First-principles data

| compound | symmetry | system | functional | K<sub>0</sub> [GPa] |
|---|---|---|---|---|
| Mg<sub>2</sub>Cd<sub>2</sub>Se<sub>3</sub>Te | C2, #5 | - | GGA-PBEsol | 47 |
| HgZn<sub>3</sub>S<sub>2</sub>Te<sub>2</sub> | R3m, #160 | - | Stillinger-Weber (force field) | 87 |
| half-Heusler ZrPtPb | - | - | AM05 | 130 |
| LaFe<sub>2</sub>Zn<sub>2</sub>C | P4/mmm, #123 | on the lattice of LaRu2Zn2C | GGA-PBEsol | 81 |
| Zr<sub>4</sub>CrS<sub>4</sub> | I4/m, #87 | - | MACE-MPA-0 (machine-learned potential) | 99 |
| Sr<sub>2</sub>GePtO<sub>6</sub> | Fm-3m, #225 | - | PET-OMAD-S (machine-learned potential) | 162 |
| MnCr<sub>6</sub>Al<sub>6</sub> | Immm, #71 | - | PET-OMat-S (machine-learned potential) | 132 |
| YSc<sub>3</sub>In<sub>2</sub>N<sub>6</sub> | Amm2, #38 | - | PET-OMAD-S (machine-learned potential) | 180 |
| BiSbO4 | Cmmm | - | GGA-PBEsol | 155 |
| MoNi<sub>3</sub>Ge<sub>2</sub>Si<sub>2</sub> | Amm2, #38 | - | SevenNet-0 (machine-learned potential) | 179 |
| Cu<sub>3</sub>ClI<sub>2</sub> | Imm2, #44 | - | r²SCAN | 46 |
| SrZnS<sub>2</sub>O<sub>8</sub> | P-3, #147 | - | MACE-MPA-0 (machine-learned potential) | 36 |